First-principles data

With SCAN, we obtain for KCdCO3H (No. 187) (at the lattice parameters of KCdCO3F) a direction-averaged hole mass m_h (harmonic mean) of 1.416 m₀.
With mBEEF, we obtain for TiCo4Ge3 (No. 139) (+2.4% isotropic strain within the (001) plane) a magnetization M of 0.5 μ_B/atom.
Calculations on Zn4Te2SSe (No. 8) with r²SCAN yield a formation energy per atom of -0.7 eV per atom.
Calculations on NbSe2 (No. 205) with r2SCAN+D3(BJ) yield a compression modulus of 109 GPa. In the lab, NbSe2 (P63/mmc) shows a bulk modulus of 41 GPa.
With rVV10, we obtain for C4H5NO4S (No. 2) a calculated electronic band gap of 3.5 eV.
Calculations on PbBr2 (No. 62) (at the lattice parameters of PbCl2) with HSE06 yield a calculated direct gap E_g,dir of 4.051 eV.
With evGW0@r2SCAN, we obtain for MgCdZnSe3 (No. 186) (P = 1.5 GPa) a calculated direct gap E_g,dir of 2.528 eV and a median photon energy hν for optical transitions of 7.045 eV.
With r²SCAN, we obtain for Mg2AlSbN4 (No. 31) (uniaxially strained by +0.75% along [001]) a calculated direct gap E_g,dir of 2.235 eV.
With r²SCAN, we obtain for MgIr2Al2 (No. 59) an average volume per atom of 16 Å³/atom.
Calculations on Zr8W (No. 139) with GGA-PBEsol yield an average volume per atom of 21 Å³/atom.
Calculations on SrYMg4Pt2 (No. 38) with GGA-PBEsol yield a density of electronic states g(E) within roughly 0.2 eV on either side of the Fermi level of 0.574 states/eV per atom.
Calculations on M-Nb2O5 with HSE06 yield a calculated direct gap E_g,dir of 3.457 eV. In experiments on Nb2O5 (orthorhombic, Pbam), the band gap is 3.5 eV.